DFT results

When Hf1 Si4 Ti3 in Pmn21 (-1.5% biaxial strain in the (001) plane) is calculated with r2SCAN (remark: doubtful: the average over energy may be far from the value at the Fermi level itself, and can even change the other way), the density of states within about 0.4 eV of the Fermi level is 0.309 states/eV per atom.